First-principles data

Compound & Space group & System & Functional & Result \\
\hline
MgBeSn2As4 & I-4 & interstitial Ni & the study of a defect (r2SCAN+rVV10, against HSE06's band edges) & formation energy of the defect with the Fermi level at mid-gap, under growth conditions that favour it 1.66 eV; midgap interstitial formation energy E$_{form}$ relative to the elemental phase 1.12 eV \\
Ge4Se3S & Pmn21 & N on S's site & the study of a defect (r2SCAN, against HSE06's band edges) & formation energy of the defect with the Fermi level at mid-gap, under growth conditions that favour it 1.54 eV \\
HgZn3Te4 & Pmn21 & P on Te's site & the study of a defect (r2SCAN+rVV10, against HSE06's band edges) & formation energy of the defect with the Fermi level at mid-gap, under growth conditions that favour it 0.34 eV; defect formation energy at mid-gap on the lowest-energy site under the most favorable growth conditions 0.34 eV \\
ZrSiO$_{4}$ (zirconium orthosilicate) & No. 141 & interstitial lithium (Li$_\text{i}$) & the study of a defect (r2SCAN, against HSE06's band edges, with one trapped carrier's self-interaction removed) & formation energy of the defect with the Fermi level at mid-gap, under growth conditions that favour it -0.08 eV; midgap interstitial formation energy E$_{form}$ relative to the elemental phase -1.31 eV \\
MgGa$_{2}$GeN$_{4}$ & No. 121 & interstitial manganese (Mn$_\text{i}$) & the study of a defect (r2SCAN, against HSE06's band edges) & formation energy of the defect with the Fermi level at mid-gap, under growth conditions that favour it 3.88 eV; midgap interstitial formation energy E$_{form}$ relative to the elemental phase 3.40 eV \\
wurtzite-stannite CZGS & - & sulfur vacancy (V$_\text{S}$) & the study of a defect (r2SCAN, against HSE06's band edges) & formation energy of the defect with the Fermi level at mid-gap, under growth conditions that favour it 1.71 eV \\
monoclinic scandia & - & cobalt at the scandium position (Co$_\text{Sc}$) & the study of a defect (r2SCAN, against HSE06's band edges) & formation energy of the defect with the Fermi level at mid-gap, under growth conditions that favour it 0.48 eV \\
Bi$_{2}$S$_{3}$ (bismuth(III) sulfide) & No. 62 & interstitial copper (Cu$_\text{i}$) & the study of a defect (r2SCAN+rVV10, against HSE06's band edges) & formation energy of the defect with the Fermi level at mid-gap, under growth conditions that favour it -0.26 eV; midgap interstitial formation energy E$_{form}$ relative to the elemental phase -0.26 eV \\